Crystal; Symmetry; Functional; Atomic volume [A^3/atom]
Hg₂Rb₄O; No. 12; MACE-MPA-0 (machine-learned potential); 43.9
Cu₄Pt₂TaTi; No. 25; r2SCAN meta-GGA; 13.8
Lu₂S₂Te; No. 71; HSE06 hybrid DFT; 28.5
Cu₂GeS₃; No. 8; r2SCAN meta-GGA; 18.3
NiMoB₂; No. 11; MACE-MPA-0 (machine-learned potential); 9.2
Al₃Co₃Cu₂Ta; No. 38; DFT (PBEsol); 12.7
Ag₄PtNb; No. 10; HSE06 hybrid DFT; 17.0
Rb₃KGe₂I₈; No. 38; r2SCAN meta-GGA; 44.9